At the DFT-PBEsol level, Al3GaPAs2Sb in No. 1 shows a directionally averaged hole effective mass (harmonic mean) of 0.206 m_0 and an energy of mixing ΔE_mix (reference states: Ga4PAs2Sb and Al4PAs2Sb, both in space group I-4) of 2.946 meV atom⁻¹.